AlSnAsO4 (Pbam) by r2SCAN+rVV10 → calculated minimum direct band gap 1.80 eV
orthorhombic Pd17CoSi9 (#38) by r²SCAN → density ρ 9.28 g/cm³, energy above the convex hull of competing phases 26 meV per atom, cohesive energy 4.95 eV atom⁻¹, density of states at the Fermi energy 0.17 per eV per atom
rhombohedral Ru2NiCuO6 (#146) by r2SCAN+U → volume 10.2 Å^3/atom
orthorhombic Ga2BeGeN4 (#31) by r²SCAN → volume 10.3 Å^3/atom
rhombohedral Ti4B2N (#166) by r²SCAN → ΔEf -1.06 eV atom⁻¹
trigonal SnOHBr (#143) by r2SCAN+rVV10 → magnetic moment 0.00 μB per atom
trigonal Ga6CrTi11 (#162) by r²SCAN → compression modulus 114 GPa
orthorhombic Ga2Ir2Th3 (#71) by r²SCAN → ΔEf -0.88 eV atom⁻¹
triclinic WSb2Se5 (#1) by r2SCAN+rVV10 → density ρ 6.36 g/cm³, energy above the convex hull of competing phases 43 meV per atom, cohesive energy 3.80 eV atom⁻¹
monoclinic Sn8CrTi3 (#5) by r²SCAN → maximum on-site magnetic moment 3.11 μB, μ_0M_s 0.00 T, absolute spin polarisation at the Fermi level 0.00 %, lowest energy among non-FM spin configurations, referenced to FM -34 meV per magnetic atom
triclinic LaSi3As5 (#2) by r2SCAN+rVV10 → volume 23.5 Å^3/atom
orthorhombic AlNaTe2 (#23), (100) surface plane by r²SCAN → E_surf 0.16 J/m^2
trigonal NbAuMnS4 (#156) by r2SCAN+rVV10 → volume 18.6 Å^3/atom
triclinic NbMg3O5 (#1) by r²SCAN → ΔEf -2.89 eV atom⁻¹
Rb6Ti7Te14 (R3) by r²SCAN → volume 32.6 Å^3/atom
CdI2-type CoBr2, (0001) surface plane by r2SCAN+rVV10 → E_surf 0.12 J/m^2